Computed values

O3-NaTiO2 (space group R-3m) by r2SCAN, from the optical spectrum -> ω$_p$,intra 2.38 eV
monoclinic HfO$_4$Zn$_2$ (space group C2/m) by DFT-r2SCAN -> atomic volume 12.7 Å³ per atom
cubic Fe$_{13}$Ga$_3$ (110) surface (space group Pm$\bar{3}$m) by DFT-r2SCAN -> surface energy γ 2.12 J/m²
hexagonal B$_4$CaRh$_6$ (space group P6/mmm) by r2SCAN, Reuss's bound at 300 K -> Reuss bulk modulus K$_R$ at 300 K (r2SCAN) 187.6 GPa
zinc-blende AlAs (space group F-43m) by AMSET without the carriers' screening of phonons (r2SCAN's bands fitted to HSE06's, with spin-orbit coupling) -> POP share of the total electron scattering rate at 600 K (pure crystal) 87 %, AMSET n-type PF_best/PF_worst at 600 K and the optimal doping for the best axis 1.0, AMSET power factor at 600 K and optimal electron doping along the most favourable axis 26.2 μW/(cm K²), AMSET n-type conductivity at 600 K for n = 10¹⁹ cm⁻³ 123 S/cm, AMSET carrier mobility at an n-type doping level of 10¹⁹ cm⁻³ and T = 600 K 77 cm²/(V s)
orthorhombic Co$_2$Ge$_3$Y$_3$ (space group Cmcm) by DFT-r2SCAN -> largest atomic magnetic moment 1.32 Bohr magnetons, μ$_{0M}$ 0.00 T, absolute DOS spin polarization at E$_F$ 0.00 %, E(lowest non-FM order) − E(FM) -5 meV per magnetic atom
rhombohedral InNaO$_2$ (space group R$\bar{3}$m) by DFT-r2SCAN -> max. principal κ$_L$ (300 K, BTE, r2SCAN) 14.12 W/m·K
tetragonal AgAl$_2$CuTe$_4$ (space group I$\bar{4}$) by an optimally tuned hybrid with spin-orbit coupling -> calculated band gap 2.27 eV